compound & symmetry & functional & remark & result \\
\hline
intermetallic PtAgPb & Imma & EAM (force field) & doubtful: it relaxed to a cell whose proportions differ from the given one's by over 8% & minimum optical phonon frequency ω$_{min}$ at the Γ point (imaginary modes negative) 17.53 cm^-1 \\
PbSnO$_3$ (lead tin oxide) & P4mm & PBEsol & - & minimum optical phonon frequency ω$_{min}$ at the Γ point (imaginary modes negative) -63.26 cm^-1; ε$_∞$ (isotropic average) 5.921; n$_{avg}$ (long-wavelength limit, mean over directions) 2.433; optical birefringence (extraordinary minus ordinary) -0.081 \\
ordered AlSe$_{0.5}$S$_{0.5}$ & P$\bar{6}$m2 & PBE+D4 & - & minimum optical phonon frequency ω$_{min}$ at the Γ point (imaginary modes negative) 26.22 cm^-1; ε$_∞$ (isotropic average) 6.431 \\
Cd$_2$CuO$_2$Cl$_2$ & I4/mmm & LDA & - & minimum optical phonon frequency ω$_{min}$ at the Γ point (imaginary modes negative) -129.5 cm^-1 \\